crystal  method  result
α-Al(111)/tetragonal W$_5$Si$_3$(110) stack  r2SCAN+rVV10  work of separation 3.45 J/m²; shortest distance across 2.61 Å; contact potential -0.648 eV
cubic Ge(110)/cubic BaSnO$_3$(100) stack, coincidence cell 4  r2SCAN+rVV10  work of separation 1.23 J/m²; shortest distance across 1.84 Å; interface dipole 0.813 eV